Computed values

formula & case & theory & remark & adsorption energy (negative if bound) [eV] \\
\hline
1,2,4-triazole adsorbed on amorphous SiO2 with 4.1 Si-CH3 per nm² & 0.69 intact molecules per nm² & rev-vdW-DF2//r2SCAN+rVV10 & not checked against measurements; one small patch, and a learned potential made the glass & -0.62 \\